Simulation summary

We ran optB88-vdW//r2SCAN+rVV10 on the reaction Hf(OiPr)4 → Hf(OiPr)3* + OiPr* (Hf(OiPr)4 = tetraisopropoxohafnium) at a full inhibitor layer of acetylacetone (enol) (bound by Hacac → C5H7O2* + ½ H2; 2.7 per nm²), less one molecule per cell, on bare Cu(111) (1.48 nm² cell) (remark: not checked against measurements; from a constrained structure, not a true saddle; the inhibitors move aside, over an unknown barrier) and found that its transition-state energy relative to the separated reactants is -0.34 eV, its barrier height measured from the adsorbed state is 0.84 eV and its ΔE_TS, inhibited minus uninhibited surface, each at its best site is 0.77 eV.

We ran r2SCAN+rVV10 on the reaction O-H* + Ru(tmm)(CO)3 → O-Ru(CO)3(tmm·H)* (Ru(tmm)(CO)3 = tricarbonyl(trimethylenemethane)ruthenium) at a full inhibitor layer of 3-hexyne (bound by hexyne + H* → C6H11*; 3.0 per nm²), less one molecule per cell, on hydroxylated monoclinic ZrO2(-111), with 4.5 bridging OH per nm² (1.33 nm² cell) (remark: not checked against measurements; the reference layer relaxed to a lower form) and found that its transition-state energy relative to the separated reactants is 0.82 eV, its barrier height measured from the adsorbed state is 1.49 eV, its ΔE_TS, inhibited minus uninhibited surface, each at its best site is 0.60 eV and its energy of the adsorbed products relative to the separated reactants is -0.36 eV.

We ran rev-vdW-DF2//r2SCAN+rVV10 on the reaction [C5H7O2]* + Ru(EtCp)2 → EtCp* + [C5H7O2]Ru(EtCp)* (Ru(EtCp)2 = bis(ethylcyclopentadienyl)ruthenium) at a full inhibitor layer of acetylacetone (enol) (bound by Hacac → C5H7O2* + ½ H2; 3.3 per nm²), less one molecule per cell, on pristine Mo(110) (1.54 nm² surface unit cell) (remark: not checked against measurements; from a constrained structure, not a true saddle; the reference layer relaxed to a lower form) and found that its transition-state energy relative to the separated reactants is 4.35 eV and its barrier height measured from the adsorbed state is 5.08 eV.

When the reaction Hf(NMe2)4 → Hf(NMe2)3* + NMe2* (Hf(NMe2)4 = tetrakis(dimethylamido)hafnium) at a full inhibitor layer of bis(dimethylamino)dimethylsilane (bound by SiMe2(NMe2)2 → SiC6H17N2* + ½ H2; 1.9 per nm²) on pristine Ru(0001) (1.57 nm² surface unit cell) is calculated with rev-vdW-DF2//r2SCAN+rVV10 (remark: not checked against measurements; from a constrained structure, not a true saddle; the inhibitors move aside, over an unknown barrier), the transition-state energy relative to the separated reactants is 2.10 eV, the barrier height measured from the adsorbed state is 2.68 eV and the ΔE_TS, inhibited minus uninhibited surface, each at its best site is 4.66 eV.

When the reaction O-[C6H15Si]* + Ru(EtCp)2 → O-Ru(EtCp)* + [C6H15Si]EtCp (Ru(EtCp)2 = bis(ethylcyclopentadienyl)ruthenium) at a full inhibitor layer of butyl(dimethylamino)dimethylsilane (bound by SiMe2(nBu)(NMe2) + H* → SiC6H15* + C2H7N; 2.1 per nm²), less one molecule per cell, on amorphous SiO2 with 4.1×10¹⁴ OH/cm² (1.45 nm² surface unit cell) is calculated with ωB97M-V//r2SCAN+rVV10 (remark: not checked against measurements; a higher saddle may lie on the way; from a constrained structure, not a true saddle; one patch of a glass that a learned potential made; the slab has a lower form), the transition-state energy relative to the separated reactants is 3.17 eV and the barrier height measured from the adsorbed state is 4.40 eV.

We ran rev-vdW-DF2//r2SCAN+rVV10 on the reaction BH3(g) → BH2* + H* (dissociative adsorption; BH2 goes to the Sn atom and H to the Ge atom) at the two atoms of one dimer (bare Ge and bare Sn) on adsorbate-free Ge(001)-(2×1) (surface cell area 2.56 nm²) (remark: r2SCAN+rVV10 missed its lab check on barriers) and found that its transition-state energy relative to the separated reactants is -0.71 eV and its energy barrier of the reverse step is 0.22 eV.

When the reaction Si-Si + H2O → Si-OH + H-Si of one molecule with one Si-Si bond in silicon-rich amorphous SiN:H containing 13 at.% hydrogen (modeled as Si52N56H16) (at one 2.6 Å bond selected for low transition-state energy, attacked Si coordinated by 2 N and 2 Si, leaving Si by 1 N and 3 Si, its other bonds at 109°, 112° and 126° to the breaking bond) is calculated with PBE0-D3(BJ) on r2SCAN+rVV10 geometries (remark: barely checked against measurements; the glass is a bond-switching model; probably about 0.2 eV too low, to judge by coupled cluster on molecules), the ΔE‡ (relative to the separated gas molecule and glass) is 0.13 eV and the E_a (from the molecule's lowest state next to the bond) is 0.82 eV.

We ran ωB97M-V//r2SCAN+rVV10 on the reaction O-H* + MoOF4 → O-MoOF3* + HF on amorphous Al2O3 with 7.2×10¹⁴ OH/cm² (1.11 nm² surface unit cell) (remark: r2SCAN+rVV10 missed its lab check on barriers; one patch of a glass that a learned potential made; other bonds change too; the slab has a lower form) and found that its transition-state energy relative to the separated reactants is -1.22 eV.